CaZnSi2N4 [I-4, #82]
functional: GGA-PBEsol
bulk elastic modulus: 161 GPa

Zn5SSe2Te2 [R3m, #160]
functional: r2SCAN meta-GGA
calculated E_g^dir: 0.930 eV

gallium orthoniobate [I4_1md, #109]
functional: PET-MAD-S 1.6 (machine-learned potential)
lowest zone-center optical phonon frequency (negative if imaginary): 60.23 cm-1

Ni3CuSi2 [P6/mmm]
functional: MGGAC
calculated bandgap energy: 0.00 eV

Mg2Hg2S3Se [R3m, #160], with the lattice vectors of Mg2Cd2S3Se
functional: r2SCAN meta-GGA
remark: without LO-TO splitting
highest optical phonon frequency at Γ: 367 cm-1

MgCu2Ga [P4/mmm, #123], shear strain of +3.6% between the [100] and [001] directions
functional: AM05
calculated bandgap energy: 0.00 eV

wurtz-stannite MgCu2SiSe4, +2.4% uniaxial strain parallel to [010]
functional: r2SCAN meta-GGA
maximum first-shell bond length around magnesium: 2.606 Å
average transverse strain: -0.731 %

D022 tantalum trialuminide
functional: GGA-PBEsol
remark: without LO-TO splitting
highest optical phonon frequency at Γ: 360 cm-1

SnSi5 [C2/m]
functional: HSE06 hybrid DFT
formation energy per atom: 0.08 eV per atom

KY2F7 [Cmmm, #65]
functional: HSE06 hybrid DFT
calculated bandgap energy: 8.68 eV

NiPd5 [Cmmm, #65]
functional: optB88-vdW
calculated bandgap energy: 0.00 eV

rubidium magnesium trichloride [Pm-3m, #221], (110) biaxial strain, ε = -0.5%
functional: HSE06 hybrid DFT
remark: without LO-TO splitting
highest optical phonon frequency at Γ: 260 cm-1

La6Al2NO [Fm-3m]
functional: DFT-LDA
average volume per atom: 24.4 Å3/atom

Rb3ScCl6 [R-3, #148]
functional: HSE06 hybrid DFT
ω_max(Γ) of the simulation cell: 281.1 cm-1

ScCuSi [P6_3/mmc, #194], (0001) biaxial strain, ε = +1.6%
functional: r2SCAN meta-GGA
remark: without LO-TO splitting
highest optical phonon frequency at Γ: 341 cm-1

W2Ti3C5 [P-6m2, #187]
functional: r2SCAN meta-GGA
density: 8.975 g/cm^3
avg. NN distance r_NN: 2.187 Å
unit cell dimension a: 2.972 Å
c-axis lattice parameter: 13.82 Å
mean Ti-site bond distance (CN = 6): 2.218 Å